Calculated properties

vdW-DF-cx predicts that cubic manganese(III) fluoride [Pm-3m] (without spin polarization) has a calculated band gap of 0.0 eV.
PBEsol+DMFT predicts that infinite-layer SrCuO2 (-3.6% biaxial strain parallel to (100), zero out-of-plane strain) has a largest lasting moment of a d shell in the paramagnet of 0.160 μB, a largest instantaneous moment of a d shell of 0.759 μB and a mass enhancement of the quasiparticles of 1.645.
GGA-PBEsol predicts that PbGe3O8 [C2/m] has a transverse speed of sound in a polycrystal of 3.681 km/s and an elastic Debye temperature of 558.3 K.
BEEF-vdW gives monoclinic Cd5ZnS2Te4 [Cm] a hole mass (harmonic mean over directions) of 0.189 m_e.
LDA predicts that orthorhombic In2CuMnS4 [Fmm2] has a density of states within about 0.4 eV of the Fermi level of 0.354 states/eV per atom, a spin polarisation near the Fermi level of -69.76 % and a largest spin moment on one atom of 3.776 μB.
GGA-PBEsol gives trigonal Ca2CoZnO2S2 [P3m1] a magnetic moment of 0.3 μB/atom.
r²SCAN predicts that orthorhombic Cu2CdGeS2Te2 [Fmm2] (remark: doubtful: the gap is so narrow that the bands may be inverted) has an electron effective mass of 0.08 m_e.
r²SCAN gives monoclinic ZnCdSn4O6 [Pm] a calculated band gap of 0.6 eV.